Q: What does AM05 give for orthorhombic ordered In₀.₂Ga₀.₄Al₀.₄As [Imm2]?
A: The formation energy per atom is -0.3 eV per atom.

Task: estimate the DFT (PBEsol) result for SrCa3Cl4Br4 [Cm].
Answer: formation energy per atom -2.3 eV per atom

Q: What does DFT (r2SCAN) give for rhombohedral Ga1 O3 Y1 [R32]?
A: The formation energy per atom is -2.8 eV per atom.

Task: estimate the DFT (r2SCAN) result for orthorhombic Cu1 Si1 Zn2 [Pmm2].
Answer: formation energy per atom 0.2 eV per atom